DFT results

At the r2SCAN+rVV10 level, the etch step (*O)3Si(CH3) + HF(g) → (*O)2SiF(CH3) + *OH (HF breaking the Si-O back bond) on amorphous SiO2 with 4.1 Si-CH3 per nm² (at the Si that starts bonded to O at 1.61, O at 1.64, O at 1.66 and C at 1.84 Å, whose 1.66 Å bond breaks, 1.45 nm² cell) (remark: one patch of a glass that a learned potential made; one site of one small amorphous model) shows a Si-F distance at the transition state (a bond that the reaction forms) of 1.94 Å, a O-H distance at the transition state (a bond that the reaction forms) of 1.09 Å, a scissile F–H bond length in the transition structure of 1.28 angstrom, a scissile Si–O bond length in the transition structure of 1.87 angstrom and a lower bound on the wavenumber of the unstable (imaginary) mode at the TS of 491 cm-1. According to r²SCAN, an O atom (bonded to 1 In and 2 Ga; 3.08 Å from the defect) at an O vacancy (charge 0; the missing O was bonded to 1 In, 1 Ga and 2 Zn; nearest metals Ga at 1.5 Å, In at 1.9 Å, Zn at 2.2 Å, Zn at 2.5 Å and In at 3.5 Å) in amorphous InGaZnO4 (cooled at 270 K/ps) (remark: such values missed their lab check; a learned potential made the glass) has a NQCC C_Q for ¹⁷O of 4.75 MHz and a quadrupole asymmetry parameter η of 0.84. At the HSE06 level, an O vacancy near the interface of orthorhombic Hf0.5Zr0.5O2(100) on amorphous SiO2 (4.5 Å into the orthorhombic Hf0.5Zr0.5O2 from interface 2, at a site bonded to 1 Hf + 2 Zr) (remark: one site in one model; a metastable level; this method missed its lab check) shows a (0/-1) charge transition level above the VBM of orthorhombic Hf0.5Zr0.5O2 of 5.11 eV, a transition level below conduction band of orthorhombic Hf0.5Zr0.5O2 (0/-1) of 0.46 eV, a thermodynamic charge-state transition energy (0/-1) measured from the valence band top of amorphous SiO2 of 5.50 eV, a thermodynamic transition level (0/-1), energy below the conduction band minimum of amorphous SiO2 of 1.97 eV, a (-1/-2) charge transition level above the VBM of orthorhombic Hf0.5Zr0.5O2 of 5.10 eV and a transition level below conduction band of orthorhombic Hf0.5Zr0.5O2 (-1/-2) of 0.47 eV. At the rev-vdW-DF2 level, a cyclo[C(CH2CH3)CH2CH2CHCH] adsorbate on CsCl-type RuSi(110), Ru/Si-terminated shows a nearest surface Ru distance from adsorbate C of 2.22 angstrom and a longest C–C bond in the adsorbed species of 1.56 angstrom. According to rev-vdW-DF2, an ordered monolayer of the phosphonic acid C12H27O3P (R-PO(OH)2 → RPO3H* + H*, R = dodecyl, H* on a surface anion) on bare rutile TiO2(110) (remark: not checked against measurements; sensitive to the slab's thickness; a small difference, which magnifies errors; at one density or more, protons moved, so the layer isn't quite the equation's product) has a reaction energy per additional molecule as coverage goes from 2.61 to 3.49 nm⁻² (negative if favourable) of -2.7 eV. According to ωB97M-V/SMD//B3LYP-D4 with no outer waters, the aqueous conversion of [In(C3H5NO2S)(H2O)4]⁺ (distorted octahedral, singlet, ligand bound by 1 amine N and 1 thiol S) to [In(C3H5NO2S)(H2O)3]⁺ (octahedral, singlet, ligand bound by 1 amine N, 1 carboxyl O and 1 thiol S) (balanced by liquid water; ligand, in any protonation state: L-cysteinate) (remark: not checked against measurements) has a standard-state Gibbs free energy change (25 °C) of -13.2 kJ/mol. At the RPBE level, Ag at a Σ = 13 (320)[001] symmetric tilt GB in face-centred cubic Cu (area per solute atom of 0.69 nm²) (remark: only its sign in r2SCAN was checked against measurements) shows a ΔW_sep per solute atom (Rice-Wang), solute at the most stable site of either fracture surface, negative for embrittlement of -0.19 eV. According to rev-vdW-DF2//r2SCAN+rVV10, the ligand transfer F* + Si(CH3)4 → CH3* + SiF(CH3)3, which hands CH3 to a top Zr atom (originally bonded to 5 F and 3 O) on fluorinated (-111) surface of monoclinic ZrO2 with 18.0 F atoms per nm² (1.33 nm² slab cell) (remark: not checked against measurements; the starting site has a lower form; the surface is metastable, as it has a lower form) has an initial-state adsorption energy E_ads (negative values indicate binding) of -0.32 eV and an energy of the separated products relative to the separated reactants, in the most stable surface configuration found of 0.71 eV. According to RPBE, the Y adatom on Al-terminated D019 Al3Y(10-11) (bulk-truncated surface, most stable termination) (remark: not checked against measurements; its lowest form is Y on Al's site plus Al adatom; this ideal face wouldn't be stable in equilibrium) has an effective formation energy (stoichiometric bulk reference, 300 °C) of 1.26 eV. According to r²SCAN, Ag at the Si position in 4H-SiC (space group P6_3mc) (most favourable atomic arrangement for each defect charge) (remark: not checked against measurements) has a minimum principal component of the elastic dipole tensor, charge state +1, Fermi level at the valence band maximum (positive for expansion) of 8.0 eV, a median eigenvalue of Pij for q = +1 and EF = Ev (positive = lattice expansion) of 11.7 eV and a highest elastic dipole principal value for the defect with charge +1, Fermi level at the top of the valence band (expansion positive) of 15.3 eV. At the HSE06 level, w-Al0.67Sc0.33N with 4.17% P on the anion sublattice (fully relaxed, single Al32Sc16P2N46 SQS, single domain) (remark: the same calculation in r2SCAN+rVV10 missed its lab check) shows a d33 of 14.7 pm/V, a d31 of -5.3 pm/V, a d15 of -2.5 pm/V and an effective piezoelectric coefficient d33,f of a clamped film along c of 9.17 pm/V. According to ωB97X-D3(BJ), gaseous CO (name: carbon monoxide) has a stockholder (Hirshfeld) charge on C of 0.10 e and a stockholder (Hirshfeld) charge on O of -0.10 e. At the r2SCAN on r2SCAN+rVV10 geometries level, a Si atom (bonded to 3 C and Cl) of intact adsorbed SiMe3Cl on pristine (0001) facet of α-phase Al2O3 (0.73 nm⁻² coverage) (remark: at best metastable, as a reacted form is lower) shows a Si Bader charge (ground state) of 2.79 e, a final-state partial charge on Si from Bader analysis, including the charge of the core hole of 1.83 e and an adsorbate's uptake of Bader electrons in response to core ionisation (overstates the charge transfer) of 0.09. At the HSE06 on r2SCAN+rVV10 geometries level, wurtzite-type Ga0.75Sc0.25N with lanthanum substituted on 12.5% of the cation sites (stress-free, single Ga30Sc12La6N48 special quasirandom structure, collective polarization reversal through the hexagonal-BN-like intermediate) (remark: not checked against measurements) shows an activation barrier for ferroelectric switching of 235.8 meV per formula unit. According to TASK on r2SCAN geometries, Te-doped 3C-SiC (F-43m, 4.5×10²⁰ cm⁻³, 0.926% of Si sites substituted) (non-SOC calculation, ordered array of neutral impurities, host at its undoped r2SCAN lattice constants) (remark: not checked against measurements) has a free-electron-to-donor ratio n/ND of 2. At the HSE06 level, the Na interstitial in AlAs (using elemental reference phases for the atomic chemical potentials) (remark: a lower state may be missing; not checked against measurements) shows a defect formation enthalpy with the Fermi energy at midgap of 0.88 eV, a stable charge state q at midgap EF of 1 e and a defect formation energy at the valence band maximum (q = +1) of -0.17 eV.